Simulation summary

formula & symmetry & method & ε′(633 nm) & imaginary dielectric function ε$_{2}$(633 nm) \\
\hline
Sr$_{3}$CuAg & C2/m, #12 & r2SCAN & -7.6 & 7.7 \\
Hf$_{5}$In$_{2}$ & C2/m, #12 & r2SCAN & 1.2 & 21 \\
BaMg$_{2}$RhZn & P4/mmm, #123 & r2SCAN & 5.8 & 12 \\
BaCuAuGe$_{2}$ & I-4m2, #119 & r2SCAN & 5.1 & 14 \\
Hf$_{2}$Ru$_{3}$Al & P4/mmm, #123 & r2SCAN & 12 & 16 \\
Ca$_{2}$RhAu & P4/mmm, #123 & r2SCAN & -11 & 11 \\
YAu$_{2}$Al & R-3m, #166 & r2SCAN & -8.9 & 8.4 \\
RhHfTe$_{4}$ & P2/m, #10 & r²SCAN+rVV10 & 9.9 & 15 \\
InSb$_{2}$Te$_{4}$ & Cmcm, #63 & r²SCAN+rVV10 & 2.0 & 36 \\
La5BiS4 & C2/m & r²SCAN+rVV10 & 1.5 & 3.1 \\
GdAg2Zn3 & P6/mmm & r2SCAN & -9.9 & 11 \\
TiVRuSn & F-43m, #216 & r2SCAN & 32 & 23 \\
Y$_{2}$PdAl$_{6}$ & P-3m1, #164 & r2SCAN & -1.9 & 21 \\
Sr$_{2}$Au$_{4}$Sn$_{3}$Ge & P-4m2, #115 & r2SCAN & -6.4 & 14 \\
BaInAs & Pnma, #62 & r²SCAN+rVV10 & 15 & 14 \\
Ca4In3Al & P4/mmm & r2SCAN & -10 & 13 \\